Computed values

| Formula | Symmetry | System | Theory | Remark | Result |
|---|---|---|---|---|---|
| Si | - | oxygen-vacancy pair (Oᵢ–V_Si), charge -1, spin 1/2, about C2v symmetry, nucleus: Si with 4 Si at 2.36 to 2.38 Å, 2.38 Å from the atom with the most spin, mean of 2 alike | PBEsol on HSE06 geometries | - | Voronoi spin population of the atom 0.041 electrons |
| reduced-density amorphous InGaZnO₄ (ρ = 5.53 g cm⁻³) | - | In atom (bonded to 4 O; to 5 O without the defect; 2.42 Å from the defect) at an O vacancy (charge +2; the missing O was bonded to 1 In, 2 Ga and 1 Zn; nearest metals In at 2.4 Å, Ga at 2.5 Å, Zn at 2.5 Å, Ga at 2.7 Å and Ga at 3.3 Å) | HSE06 on r²SCAN geometries | such values missed their lab check, which had only other elements; a learned potential made the glass | indium-115 quadrupolar coupling C_Q -315 MHz |
| amorphous HfO₂ with 6.7 F/nm² | - | etch step *HfF4 + *O + HF(g) + HF(g) → *HfF4-F + *O-H + HF(g) (HF splitting its H-F bond over HfF4 and O, with a second HF as the proton's relay), one Hf at the site coordinated before the step to O at 1.96, 2.03 and 2.03 Å and F at 2.16, 2.18, 2.25 and 2.43 Å, 1.19 nm² simulation cell | RPBE//r²SCAN+rVV10 | not checked against measurements; one patch of a glass that a learned potential made; one site of one small amorphous model; other bonds change too; the product isn't quite the equation's; the surface is metastable, as it has a lower form | ΔE_rxn (separated reactants → separated products) -0.81 eV; reaction energy from the separated reactants to the adsorbed products, before desorption -0.82 eV; ΔE_des of the gaseous product 0.02 eV |
| AlN | P6₃mc | Y_Al at the PSF on the (112̄0) plane, shift vector 1/2[11̄01], supercell charge 0 | r²SCAN | not checked against measurements | segregation energy at the site closest to the fault plane (negative = bound) -0.539 eV |